Computed values

When CoSn1.5Te1.5 (alloy, skutterudite) is measured, the thermal conductivity is 2.8 W/(m K) (298 K, approximate, extrapolated to room temperature). Boltzmann equation in r2SCAN gives Co2Sn3Te3 (R-3) (temperature: 300) an orientationally averaged κ<sub>lat</sub> at 300 K from r2SCAN of 5.06 W m-1 K-1, a lowest principal lattice thermal conductivity at 300 K from the phonon Boltzmann equation with r2SCAN force constants of 4.93 W m-1 K-1, a κ<sub>L</sub> anisotropy (max/min) at 300 K from the r²SCAN phonon BTE of 1.08, a mean relative spectral width of the phonon modes at 300 K from Boltzmann transport theory at the r²SCAN level of 0.60 % and an off-diagonal share of the lattice thermal conductivity at 300 K from r2SCAN Boltzmann transport of 2.00 %.
Boltzmann equation in r2SCAN gives La<sub>2</sub>ScGaO<sub>6</sub> (P2<sub>1</sub>/c) (temperature: 300) an orientationally averaged κ<sub>lat</sub> at 300 K from r2SCAN of 4.7 W m-1 K-1, a lowest principal lattice thermal conductivity at 300 K from the phonon Boltzmann equation with r2SCAN force constants of 4.01 W m-1 K-1, a κ<sub>L</sub> anisotropy (max/min) at 300 K from the r²SCAN phonon BTE of 1.32, a mean relative spectral width of the phonon modes at 300 K from Boltzmann transport theory at the r²SCAN level of 2.80 % and an off-diagonal share of the lattice thermal conductivity at 300 K from r2SCAN Boltzmann transport of 10.41 %.